First-principles data

compound & case & functional & remark & Cu 2p3/2 binding energy (referenced to the Fermi level, calibrated to one measured line) [eV] & ΔE$_B$(Cu 2p3/2) relative to the substrate line [eV] \\
\hline
clean Cu(111) surface & surface Cu atom (bonded to 9 Cu, and to Sb of the adsorbate; level with the adsorbate-free surface's top heavy atom; one of 3 alike) beside reacted SbI3 (split into Sb (on Cu) and 3 × I (on Cu)), θ = 1.14 nm⁻² & PBEsol ΔSCF on r²SCAN+rVV10 geometries & its lab check passed, but had no case like this; other products may be lower & 932.90 & 0.09 \\